{"formula": "RuAl(110) (clean surface)", "case": "surface Ru atom (bonded to 2 H, 6 Al and 4 Ru; 0.1 Å above the adsorbate-free surface's top heavy atom; one of 3 alike) beside reacted trisilylamine (split into H4NSi3 (on Al and Ru) and 5 × H (on Ru)), coverage 1.00 per nm²", "xc": "RPBE ΔSCF on r2SCAN+rVV10 geometries", "remark": "its lab check passed, but had no case like this; its calibration, in a metal, may not carry over; other products may be lower", "Ru 3d5/2 core-level binding energy (CLBE, Fermi-level reference, aligned to one measured peak) [eV]": 278.75}
{"formula": "Ru(0001)-p(2×2)-O (θ = 1/4, hcp sites)", "case": "surface Ru atom (bonded to 9 Ru, and to Cl of the adsorbate; 1.2 Å below the adsorbate-free surface's top heavy atom; one of 3 alike) beside reacted WOCl4 (split into Cl3OW (on O and Ru) and Cl (on Ru)), coverage 0.99 per nm²", "xc": "PBEsol ΔSCF on r2SCAN+rVV10 geometries", "remark": "its lab check passed, but had no case like this; other products may be lower", "Ru 3d5/2 core-level binding energy (CLBE, Fermi-level reference, aligned to one measured peak) [eV]": 279.71, "binding energy offset of the ruthenium 3d5/2 photoemission peak from the substrate's own peak [eV]": -0.28}